Ca-substituted perovskite BaTiO3 (7 Ca on Ba sites per 8 formula units), one quasi-random cell, stress-free
functional: DFT (PBEsol)
remark: not checked against measurements
energy relative to 0.125 perovskite BaTiO3 + 0.875 perovskite CaTiO3: 81 meV per formula unit